First-principles data

With r2SCAN+rVV10, we obtain for a Hf atom (bonded to 4 N, and to N of the surface) of intact adsorbed Hf(NEtMe)4 on bare, unpassivated (100) TiN (adsorbed at an areal density of 0.56/nm²) a minimum Hf–N bond length of 2.11 Å, a largest bond length d(Hf–N) of 2.20 Å, a bond length between adsorbate Hf and surface N of 2.29 Å and a vertical position with respect to the top non-H surface atom prior to adsorption of 2.4 Å. Calculations on a Hf atom (in C9H17HfN2; bonded to 2 N and 5 C, and to Ge of the surface) of reacted HfCp(NMe2)3 (split into C9H17HfN2 (on Ge) and C2H6N (on Si)) on uncovered (100) face of Si₀.₅Ge₀.₅, reconstructed into asymmetric dimers with primitive (2×2) periodicity (adsorbed at an areal density of 0.82/nm²) with r2SCAN+rVV10 (remark: one random arrangement of the alloy; other products may be lower) yield a minimum Hf–N bond length of 2.00 Å, a largest bond length d(Hf–N) of 2.03 Å, a minimum Hf–C bond length of 2.48 Å, a largest bond length d(Hf–C) of 2.53 Å, a bond length between adsorbate Hf and surface Ge of 2.78 Å and a vertical position with respect to the top non-H surface atom prior to adsorption of 2.3 Å.